{"compound": "famatinite (Cu3SbS4)", "system": "CB electrons", "method": "r2SCAN+SOC", "remark": "The undoped crystal's own electrons and holes change the coefficient by 10 μV/K or more up to 10²⁰ per cm³ at 300 K, up to 10²¹ at 600 K and up to 10²¹ at 900 K, and the second set's often at heavier doping and lower temperature too. Those values, of which some even have their sign reversed, hang on the overlap, and on giving electrons and holes the same relaxation time. r2SCAN can close a real gap. HSE06 gives these bands a gap of 0.43 eV", "absolute Seebeck coefficient S(T = 300 K) at doping level N = 1e+18 cm⁻³ [μV K⁻¹]": 31, "absolute Seebeck coefficient S(T = 300 K) at doping level N = 1e+19 cm⁻³ [μV K⁻¹]": 31, "absolute Seebeck coefficient S(T = 300 K) at doping level N = 1e+20 cm⁻³ [μV K⁻¹]": 20, "absolute Seebeck coefficient S(T = 300 K) at doping level N = 1e+21 cm⁻³ [μV K⁻¹]": -29}